Simulation summary

dissociation of adsorbed AlH(CH3)2 into adsorbed AlH(CH3) and CH3 on mixed Al/Ni-terminated NiAl(110) precovered with 12.8 aluminum atoms per nm², 0.94 nm² cell by rev-vdW-DF2 (remark: the surface itself rearranges) -> Al-C distance in the transition state (breaking bond) 2.86 Å, magnitude of the transition state's imaginary frequency (rigid slab) 70 cm-1, net Bader charge on the adsorbate in the transition state -1.15 e, zero-point correction to the forward barrier -0.03 eV
surface reaction Al(CH2CHCH2)(C2H5)_ads → Al(C2H5)_ads + CH2CHCH2_ads at the Al/Rh-terminated (110) surface of RhAl by rev-vdW-DF2 -> Al-C distance in the transition state (breaking bond) 2.90 Å, magnitude of the transition state's imaginary frequency (rigid slab) 83 cm-1, net Bader charge on the adsorbate in the transition state 0.37 e, zero-point correction to the forward barrier -0.05 eV
AlH(CH3)2Cl* → AlH(CH3)Cl* + CH3* reaction on aluminum-terminated γ-TiAl(110) by rev-vdW-DF2 (remark: a lower path, on which other bonds change too, may exist; further bonds break past the saddle) -> Al-C distance in the transition state (breaking bond) 2.57 Å, magnitude of the transition state's imaginary frequency (rigid slab) 115 cm-1, net Bader charge on the adsorbate in the transition state -1.72 e, zero-point correction to the forward barrier 0.03 eV
surface reaction Al(C2H5)2Br_ads → Al(C2H5)Br_ads + C2H5_ads at the Al/Sc-terminated (111) surface of Al3Sc by rev-vdW-DF2 -> Al-C distance in the transition state (breaking bond) 2.71 Å, magnitude of the transition state's imaginary frequency (rigid slab) 113 cm-1, net Bader charge on the adsorbate in the transition state -1.19 e, zero-point correction to the forward barrier 0.00 eV
the reaction Al(hfac)(CH3)2* → Al(hfac)(CH3)* + CH3* on Rh(111), hfac: hexafluoroacetylacetonate by rev-vdW-DF2 (remark: the barrier may be far too high, as the path may not begin at the reactant's lowest pose; the path may not begin at the reactant's pose) -> Al-C distance in the transition state (breaking bond) 2.08 Å, magnitude of the transition state's imaginary frequency (rigid slab) 65 cm-1, net Bader charge on the adsorbate in the transition state -0.64 e, zero-point correction to the forward barrier 0.00 eV
the reaction Al(CH3CH(CH2)CH3)(acac)* → Al(acac)* + CH3CH(CH2)CH3* on Al/Co-terminated CoAl(110), acac: acetylacetonate by rev-vdW-DF2 (remark: an earlier saddle may be higher) -> Al-C distance in the transition state (breaking bond) 3.23 Å, magnitude of the transition state's imaginary frequency (rigid slab) 64 cm-1, net Bader charge on the adsorbate in the transition state 0.46 e, zero-point correction to the forward barrier -0.02 eV
reaction Al(C2H5)2(Cp)* → Al(C2H5)(Cp)* + C2H5* on Al-terminated Al3Ti(110) by rev-vdW-DF2 (remark: the barrier may be far too high, as the path may not begin at the reactant's lowest pose; the saddle is mainly another motion than the bond's breaking) -> Al-C distance in the transition state (breaking bond) 2.06 Å, magnitude of the transition state's imaginary frequency (rigid slab) 62 cm-1, net Bader charge on the adsorbate in the transition state -0.25 e, zero-point correction to the forward barrier -0.02 eV
dissociation of adsorbed Al(C2H5)3F into adsorbed Al(C2H5)2F and C2H5 on the Al-terminated Al3Ta(110) surface by rev-vdW-DF2 -> Al-C distance in the transition state (breaking bond) 3.79 Å, magnitude of the transition state's imaginary frequency (rigid slab) 38 cm-1, net Bader charge on the adsorbate in the transition state -0.90 e, zero-point correction to the forward barrier 0.01 eV